Formula & Symmetry & Case & Theory & Remark & Result & lab value \\
\hline
GeO2 & I41/amd & Ag substituting for Ge, 1 in 10 & DFT (PBEsol) & - & a-axis lattice constant 3.771 Å; cell parameter along the c axis 9.119 Å; average nearest-neighbor distance at the 6-coordinate dopant site 2.022 Å; ΔV/V (per-atom volumes) 2.800 % & - \\
beta-magnesium chloride & P-3m1, no. 164 & 2D sheet, 1 ML & DFT-LDA & - & CBM depth below vacuum 2.72 eV & - \\
Pt8Si3Ge & P4/mmm, no. 123 & - & PET-OMAD-S (machine-learned potential) & - & average volume per atom 15.6 Å³ per atom & - \\
InYAl2N4 & P-42m, no. 111 & - & DFT (PBEsol) & - & a-axis lattice constant 4.676 Å; cell parameter along the c axis 4.863 Å & - \\
cubic Laves phase CaAl2 & - & point defect Sn_{Al}, 1-in-16 replacement & r2SCAN meta-GGA & - & ΔE_sub -0.21 eV & - \\
InGa2AlSb4 & Pm, no. 6 & point defect Pb_{In}, 1-in-4 replacement & LAK & doubtful: the moment doesn't fit the electron count, so bands are partly filled on this k-mesh & net μ_spin per cell 0.655 μB; largest atomic spin magnetic moment 0.063 μB & - \\
manganese tungstate (MnWO4) & P2/c, no. 13 & (001) surface plane, film thickness 10.0 Å & DFT (PBEsol) & - & ionization potential (IP) 5.32 eV & - \\
beta-gallium oxide & C2/m, no. 12 & (100) surface plane, film thickness 17.9 Å & DFT (PBEsol) & - & theoretical direct band gap 2.215 eV & bulk Ga2O3 (β, C2/m): smallest direct gap 4.9 eV (ARPES) \\